Calculated properties

PET-OMat-S (machine-learned potential) gives Mn4FePtNi4 [P4mm] (+0.8% biaxial strain in the (001) plane) (remark: doubtful: it relaxed to a cell whose proportions differ from the given one's by over 8%) a V/N of 13 Å3/atom.